Computed values

Formula, Space group, Case, Theory, Remark, Net spin moment of the cell [μB], Largest spin moment on one atom [μB]
NbCrP, #157, "As at the P position (next to 6 Cr and 3 Nb), 1 in 9", HSE06 hybrid DFT, "doubtful: a missing or small moment may come from starting with too little spin, or none", 0.000, 0.002